Computed values

## KNbO2S in P4mm, +4.5% biaxial strain in the (001) plane, other dimensions held
DFT (PBE) results
remark: without LO-TO splitting
highest Γ-point phonon frequency: 458 1/cm

## Fe2PtPdNi4 in Pmmm
EAM (force field) results
VRH shear modulus G: 52.28 GPa
E_VRH: 142.0 GPa